Calculated properties

formula  symmetry  functional  result
cobalt monogermanide  Pnma, no. 62  r²SCAN  largest spin moment within a sphere 1.02 μB; best other order less best altermagnet -57 meV per magnetic atom
Rb4La3USe8  R-3m, no. 166  r²SCAN+rVV10  largest spin moment within a sphere 2.72 μB
ZrTiBi  I4/mmm, no. 139  r²SCAN  largest spin moment within a sphere 0.85 μB; best other order less best altermagnet -13 meV per magnetic atom
LaCo5Si3  Cmcm, no. 63  r²SCAN  largest spin moment within a sphere 1.54 μB; best other order less best altermagnet -56 meV per magnetic atom